| formula | symmetry | functional | net magnetic moment μ [μB/atom] |
|---|---|---|---|
| TaMoC2 | P4/mmm | r²SCAN | 0.00 |
| NbW9 | P-1 | r²SCAN | 0.00 |
| GaAl3N4 | P-43m | r²SCAN | 0.00 |
| Ta3WNiSi | Cmm2 | GGA-PBEsol | 0.00 |
| wurtzite CdS | P63mc | r²SCAN+rVV10 | 0.00 |
| V2Be | I4/mcm | r²SCAN | 0.00 |
| CdIn2GeN4 | I-42m | r²SCAN | 0.00 |
| RhPtBe4 | F222 | revTPSS | 0.00 |